Computed values

## Pt3TeS2Se3, P at the Se position (site 3 of 3) in a sheet, 1 in 9
HSE06 results
computed maximum gap around the Fermi energy: 1.169 eV
computed E_LUMO − E_HOMO: 0.000 eV